Density: calculated and measured

AmCl3 (P63/m). Calculations give 6.052 g/cm³ with DFT-PBEsol and 5.73 g/cm³ with DFT (r2SCAN). Measurements give 5.78 g/cm³ (hexagonal, 293 K) and 5.87 g/cm³ (hexagonal, 298 K).

Y3CuSiSe7 (P63). Calculations give 5.49 g/cm³ with hybrid DFT (HSE06) and 5.45 g/cm³ with DFT (r2SCAN). Measurements give 5.565 g/cm³ (hexagonal, calculated from X-ray cell).

BaY2S4 (Pnma). Calculations give 4.1 g/cm³ with hybrid DFT (HSE06), 4.22 g/cm³ with HSEsol and 4.07 g/cm³ with DFT (r2SCAN). Measurements give 4.03 g/cm³ (CaFe2O4 type, X-ray density).

MnFeW2O8 (P2/c). Calculations give 7.34 g/cm³ with r2SCAN+U. Experiment gives 7.37 g/cm³ (wolframite, synthetic).

Pb5ZnGa6S15 (Ama2). Calculations give 5.2 g/cm³ with DFT (r2SCAN). In the lab it is 5.36 g/cm³ (orthorhombic, calculated from X-ray cell).

cubic Tl2HfCl6 (Fm-3m). Calculations give 4.89 g/cm³ with DFT-PBE. Measurements give 5.25 g/cm³.

Yb5Co4Ge10 (P4/mbm). Calculations give 9.12 g/cm³ with DFT (r2SCAN). In the lab it is 9.1812 g/cm³ (single crystal, 293 K, X-ray density, single-crystal X-ray diffraction).

BaPb3 (R-3m). Calculations give 10.06 g/cm³ with DFT (LDA), 9.69 g/cm³ with DFT-PBEsol and 9.2 g/cm³ with DFT (r2SCAN). In the lab it is 9.62 g/cm³ (Mg3In type, single crystal, X-ray density, single-crystal X-ray diffraction).